Compound; Space group; Functional; Remark; Cell volume per atom [A^3/atom]
HfGaTl2; Fmmm, no. 69; DFT (PBEsol); -; 21
La2AlInSe4; Pm, no. 6; HSE06 hybrid DFT; -; 26
Cd6SSe5; Cmmm, no. 65; r2SCAN meta-GGA; -; 23
Zr4IrGa; I422, no. 97; PET-OMAD-S (machine-learned potential); -; 19
RuFeP2; Pmc21, no. 26; SevenNet-0 (machine-learned potential); doubtful: it relaxed to a cell whose proportions differ from the given one's by over 8%; 13
Y2Au2ZnHg2; Cm, no. 8; DFT (PBEsol); -; 21
Hf3AlP; Cmcm, no. 63; r2SCAN meta-GGA; -; 20
Sc2ZrCo3; P4/mmm, no. 123; DFT (PBEsol); -; 15